Simulation summary

AsB2N in No. 115
functional: GFN1-xTB (tight binding)
volume: 9.6 Å³/atom

ordered AlSb0.75P0.25 in No. 215
functional: DFT (r2SCAN)
remark: doubtful: it includes the strain energy of another functional's geometry
formation energy: -0.35 eV/atom